According to DD-PBE0 on HSE06 geometries, the C–Mg complex (C_N–Mg_Al) in wurtzite aluminum nitride (#186) (charge -1, spin 1/2, about C3v symmetry, nucleus: Al with 4 N at 1.86 to 1.91 Å, 4.92 Å from the atom with the most spin, mean of 3 alike) (remark: the isotropic part lacks core polarization) has an isotropic component of the aluminum-27 hyperfine interaction of 1.82 MHz and a ²⁷Al dipolar hyperfine coupling b (A∥ = a_iso + 2b) of 0.46 MHz.
According to PBEsol on HSE06 geometries, Mg on Al's site next to Y on Al's site in alpha-Al2O3 (R-3c) (charge +2, spin 3/2, about C1 symmetry, nucleus: Al with 6 O at 1.83 to 2.00 Å, 1.89 Å from the atom with the most spin) (remark: the isotropic part lacks core polarization) has an isotropic component of the aluminum-27 hyperfine interaction of -6.01 MHz and a ²⁷Al dipolar hyperfine coupling b (A∥ = a_iso + 2b) of 0.21 MHz.